Simulation summary

Compound & Symmetry & System & Functional & Remark & Result \\
\hline
Mg2AsBiO6 & R3 & on the lattice of Mg2ScBiO6 & DFT (LDA) & - & hole mass (harmonic mean over directions) 2.598 m_e \\
O4 Ti1 V1 & I-4m2, No. 119 & - & DFT-r2SCAN & - & energy of formation -2.97 eV/atom \\
Ag1 Au1 K2 S2 & P-6m2, No. 187 & - & MACE-MPA-0 (machine-learned potential) & - & volume 26.2 Å³/atom \\
Fr3 H1 I2 & P-3m1, No. 164 & - & DFT-r2SCAN & - & shear modulus (Hill average) 3.92 GPa; Young's modulus (Hill average) 10.15 GPa; elastic constant C11 11.62 GPa; elastic constant C12 5.48 GPa; elastic constant C13 6.78 GPa \\
Ba6 C8 Co1 Fe1 & P-1, No. 2 & - & DFT-HSE06 & doubtful & volume 21.6 Å³/atom \\
Li1 Se2 V1 & P-3m1, No. 164 & 4 GPa & DFT-HSE06 & - & largest spin moment on one atom 1.904 μB \\
Lu1 Tl6 Y1 & P4/mmm, No. 123 & - & optB88-vdW & - & calculated band gap 0.00 eV \\
Hg1 V1 & R-3m, No. 166 & - & vdW-DF-cx & not the ground state; doubtful: it includes the strain energy of another functional's geometry & energy relative to the P21/m structure 152.1 meV/atom \\